DFT results

hybrid DFT (HSE06) predicts that a substitutional Pb impurity at the Sb site in rhombohedral Au<sub>3</sub>Sb<sub>2</sub> [R-3m] (1/14 substitution) has a ΔE<sub>sub</sub> of -0.1 eV.
DFT-PBEsol gives a substitutional Si impurity at the Ga site in orthorhombic GaAl<sub>2</sub>BAs<sub>4</sub> [Pmm2] (1/4 substitution) a ΔE<sub>sub</sub> of 1.3 eV.
MACE-MPA-0 (machine-learned potential) gives Pt substituting for Ni (8-fold site) in Ti3Ni4 [R-3] (1 in 16) a ΔE<sub>sub</sub> of -0.9 eV.
DFT (LDA) predicts that a substitutional In impurity at the Te site in orthorhombic SnTeS<sub>4</sub> [Pmn2<sub>1</sub>] (1/4 substitution) (remark: doubtful: it includes the strain energy of another functional's geometry) has a ΔE<sub>sub</sub> of -1.3 eV.
DFT (r2SCAN) predicts that Cu substituting for Rh in FeRh2In [Fm-3m] (1 in 16) has a ΔE<sub>sub</sub> of 1.1 eV.
DFT-PBEsol predicts that a substitutional C impurity at the As site (site 3 of 6) in monoclinic In<sub>2</sub>GaAs<sub>3</sub> [Pm] (1/12 substitution) has a ΔE<sub>sub</sub> of 3.0 eV.
DFT-PBEsol gives a substitutional Mn impurity at the Ru site in orthorhombic Mg<sub>2</sub>RuH<sub>4</sub> [Cmcm] (1/8 substitution) a ΔE<sub>sub</sub> of 1.5 eV.
hybrid DFT (HSE06) gives a substitutional Ag impurity at the Mg site (site 1 of 2) in rhombohedral MgCdTe<sub>2</sub> [R3m] (1/8 substitution) (remark: doubtful: it includes the strain energy of another functional's geometry) a ΔE<sub>sub</sub> of 2.7 eV.
r2SCAN+SOC gives a substitutional W impurity at the In site in TiAl3-type Pd<sub>3</sub>In (1/8 substitution) a ΔE<sub>sub</sub> of 2.1 eV.
PET-OMat-S (machine-learned potential) gives Cr substituting for In in CuAu-ordered CuInS2 [P-4m2] (1 in 8) a ΔE<sub>sub</sub> of 0.7 eV.
r2SCAN+rVV10 predicts that a substitutional P impurity at the O site in cubic perovskite SrFeO<sub>3</sub> [Pm-3m] (1/24 substitution) (remark: doubtful: it includes the strain energy of another functional's geometry) has a ΔE<sub>sub</sub> of 3.0 eV.
BLYP gives Zn substituting for Cu in NbPtCu4 [F-43m] (1 in 16) (remark: doubtful: it includes the strain energy of another functional's geometry) a ΔE<sub>sub</sub> of -0.1 eV.
DFT (r2SCAN) predicts that a substitutional P impurity at the O site (site 2 of 4) in orthorhombic Ga<sub>2</sub>GeO<sub>5</sub> [Pnnm] (1/20 substitution) has a ΔE<sub>sub</sub> of 5.8 eV.
SevenNet-0 (machine-learned potential) gives a substitutional Al impurity at the B site in trigonal HfB<sub>2</sub> [P-3m1] (1/36 substitution) a ΔE<sub>sub</sub> of 3.3 eV.
DFT (r2SCAN) gives a substitutional Sb impurity at the Te site (next to 6 Pb) in rhombohedral PbSnSeTe [R-3m] (1/8 substitution) (remark: doubtful) a ΔE<sub>sub</sub> of 1.2 eV.
DFT-PBEsol predicts that a substitutional S impurity at the As site (site 2 of 5) in triclinic In<sub>4</sub>Al<sub>3</sub>P<sub>2</sub>As<sub>5</sub> [P1] (1/10 substitution) (remark: doubtful) has a ΔE<sub>sub</sub> of -0.1 eV.